DFT results

compound & space group & case & theory & remark & electron effective mass [m_e] & experiment \\
\hline
C6H8FNTe2 & P41 & - & r2SCAN+D3(BJ)-ATM & doubtful & 1.77 & - \\
CdSc$_{2}$S$_{4}$ thiospinel & - & - & LDA & - & 0.21 & - \\
monoclinic Bi$_{3}$SbV$_{4}$O$_{16}$ & P2, #3 & - & PBEsol & - & 1.39 & - \\
rhombohedral SnGe$_{3}$Se$_{2}$Te$_{2}$ & R3m, #160 & -1.5% uniaxial strain along [1-100] & r2SCAN+rVV10 & - & 0.25 & - \\
rhombohedral In$_{3}$ScS$_{6}$ & R$\bar{3}$, #148 & -1% biaxial strain in the (10-10) plane & PBEsol & - & 0.15 & - \\
CSe2 & P42/mnm & at 4 GPa & optB86b-vdW & - & 0.59 & - \\
triclinic C$_{10}$H$_{10}$Au$_{2}$Cl$_{2}$N$_{2}$Se$_{2}$ & P$\bar{1}$, #2 & - & r2SCAN+D3(BJ) & doubtful & 4.43 & - \\
monoclinic Al$_{4}$Ga$_{3}$InAs$_{8}$ & C2, #5 & at 4.5 GPa & PBEsol & - & 0.17 & - \\
InAlO2 & Cm & - & r2SCAN & doubtful: it relaxed to a cell whose proportions differ from the given one's by over 8% & 0.41 & - \\
zinc-blende InP & F-43m & +4.5% shear strain between [001] and [110] & PBEsol & - & 0.05 & unstrained InP (zincblende, F-43m): electron mass 0.077 m_e (300 K) \\
triclinic C$_{2}$F$_{6}$Hg$_{2}$O$_{6}$S$_{2}$ & P$\bar{1}$, #2 & at 6 GPa & mBJ & doubtful & 7.73 & - \\
monoclinic K$_{2}$CN$_{2}$ & C2/m, #12 & - & optB86b-vdW & - & 0.71 & - \\
triclinic C$_{6}$H$_{4}$ClNO$_{2}$ & P$\bar{1}$, #2 & - & HSE06+D3 & - & 1.55 & - \\
hexagonal TaKSe$_{2}$ & P6$_{3}$/mmc, #194 & - & LDA & - & 0.67 & - \\
C20H13Br2N & P-1 & - & r2SCAN+D4 & doubtful & 5.37 & - \\
trigonal Ga$_{7}$InSe$_{5}$S$_{3}$ & P3m1, #156 & -4.5% biaxial strain in the (0001) plane, other dimensions held & rev-vdW-DF2 & - & 0.55 & - \\
monoclinic C$_{20}$H$_{8}$N$_{2}$S$_{4}$ & P2$_{1}$, #4 & at 4.5 GPa & HSE12 & - & 5.22 & - \\
rhombohedral Zn$_{2}$Be$_{2}$MgS$_{5}$ & R3m, #160 & -3% biaxial strain in the (10-10) plane & PBEsol & - & 0.43 & - \\
orthorhombic GaSeS & Pmna, #53 & - & r2SCAN & - & 0.57 & - \\
orthorhombic CTe$_{2}$ & Pbcn, #60 & - & HSE06+D3 & doubtful & 0.74 & - \\
tetragonal CClN & P4/nmm, #129 & - & optB88-vdW & - & 0.82 & - \\
monoclinic C$_{6}$NH$_{6}$Br$_{3}$ & P2$_{1}$/m, #11 & -3% biaxial strain in the (001) plane & r2SCAN+D3(BJ) & doubtful & 2.68 & - \\
monoclinic C$_{34}$H$_{16}$ & P2$_{1}$/c, #14 & -2.25% biaxial strain in the (001) plane & r2SCAN+rVV10 & - & 1.12 & - \\
orthorhombic HfAg$_{3}$NaS$_{4}$ & Ima2, #46 & - & r2SCAN & - & 0.46 & - \\
In4Ga3AlSb8 & P-4m2 & - & TASK & - & 0.04 & - \\
rhombohedral Al$_{3}$Ga$_{5}$As$_{8}$ & R3m, #160 & -1% uniaxial strain along [11-20] & PBEsol & - & 0.05 & - \\
Ga2S3 & Cm & +0.8% uniaxial strain along [001] & PBEsol & - & 0.30 & - \\
rhombohedral TaAuBr$_{6}$ & R$\bar{3}$, #148 & at 8 GPa & HSE06 & - & 0.83 & - \\
orthorhombic HgCa$_{2}$O$_{3}$ & Immm, #71 & - & LDA & - & 0.31 & - \\
tetragonal Mg$_{2}$SrP$_{2}$ & I4/mmm, #139 & on the lattice of BaMg2P2 & LDA & - & 0.29 & - \\
rhombohedral ZnHg$_{2}$MgTe$_{4}$ & R3m, #160 & - & WC & - & 0.04 & - \\
trigonal SiC & P3m1, #156 & +2% biaxial strain in the (11-20) plane & HSE06 & - & 0.35 & unstrained SiC (phase not stated): electron mass 0.6 m_e \\